Calculated properties

r2SCAN+rVV10 run on amorphous SiO2 with 4.1 OH per nm², etch step (*O)SiF3 + HF(g) + NH3(g) → *OH + NH3(g) + SiF4(g) (HF breaking the last Si-O back bond, with NH3 as the proton's relay; once the site has reacted with 1 HF), at a site where one Si atom starts bonded to F at 1.56, F at 1.57, F at 1.57, O at 1.59 Å, 1.45 nm² cell (remark: one patch of a glass that a learned potential made; one site of one small amorphous model; the saddle covers only a later part of the step; the surface is metastable, as it has a lower form) finished: lower bound on the imaginary frequency of the transition state = 109 cm-1